First-principles data

| Formula | Space group | Theory | Calculated gap between filled and empty levels [eV] |
|---|---|---|---|
| monoclinic AlGa₄As₂Sb₃ | Cm | PBEsol+D3(BJ) | 0.060 |